Computed values

- Pt8Ta (I4/mmm): DFT (r2SCAN) volume per atom 15.4 Å3/atom
- Zr4AuGaN2 (P-6m2): DFT (r2SCAN) resistivity ρ at 300 K 39.7 uOhm cm
- MnO6SeSr2 (I4/m): PBEsol+DMFT (remark: not the ground state) maximum long-time d-shell magnetic moment in the paramagnetic phase 3.172 Bohr magnetons, instantaneous d-shell moment (maximum over sites) 3.371 Bohr magnetons
- AcNaSeTe (R3m): DFT-PBEsol bulk modulus K 29 GPa